Simulation summary

Within optPBE-vdW, ordered TaPtSi₀.₂₅Ge₀.₇₅ in Pm, no. 6 (remark: doubtful: it includes the strain energy of another functional's geometry) is found to have an energy of mixing from TaPtSi and TaPtGe in the Pnma structure of -5.200 meV/atom.